DFT results

| formula | system | method | remark | core-level C 1s binding energy (from the vacuum level of the adsorbate-free surface, calibrated to one measured line) [eV] |
|---|---|---|---|---|
| OH-terminated α-cristobalite SiO2(101) bearing 4.9 single Si–OH groups per square nanometer | C atom (in CH3; bonded to 3 H, and to O of the surface) of reacted CH2 (turned into CH3 (with H from the slab, on O)), adsorption density 0.61 nm⁻² | PBEsol ΔSCF on r²SCAN+rVV10 geometries | its lab check passed, but had no case like this; other products may be lower | 292.27 |